Calculated properties

[spin-polarized r2SCAN+rVV10 on geometries relaxed without spin] short-circuited Pt(111)/wurtzite Al0.67Sc0.33N(0001)/Pt(111) capacitor, 8 cation planes thick, ordered alloy with zigzag chains of the rarer cation, fcc Pt strained to fit the film, abrupt single-domain model, with Ti in place of the metal of the electrode's first plane at its top interface, at the bottom electrode (remark: the same calculation in r2SCAN+rVV10 missed its lab check; an electrode reconstructed; includes any change in the interface's bonding): change in the electron barrier on polarization switching (pointing away from the electrode minus toward it) = -0.57 eV